{"compound": "AlN", "system": "Sc–vacancy complex (Sc_Al–Va_N), charge -2, spin 1/2, about C1 symmetry, nucleus: Al with 3 N at 1.93 to 1.96 Å, 2.77 Å from the atom with the most spin", "method": "HSE06 hybrid DFT", "remark": "the isotropic part lacks core polarization", "aluminum-27 A-tensor principal value closest to zero [MHz]": -12.4, "intermediate-magnitude principal component of A(²⁷Al) [MHz]": -26.7, "²⁷Al principal hyperfine constant A_ii (largest in magnitude) [MHz]": -32.4}
{"compound": "alpha-Al2O3", "space_group": "R-3c", "system": "Ca on Al's site next to Si on Al's site, charge -1, spin 1/2, about C1 symmetry, nucleus: Al with 6 O at 1.83 to 2.02 Å, 3.43 Å from the atom with the most spin", "method": "HSE06 hybrid DFT", "remark": "this charge is never the stable one; the isotropic part lacks core polarization", "aluminum-27 A-tensor principal value closest to zero [MHz]": 27.0, "intermediate-magnitude principal component of A(²⁷Al) [MHz]": 27.1, "²⁷Al principal hyperfine constant A_ii (largest in magnitude) [MHz]": 31.7}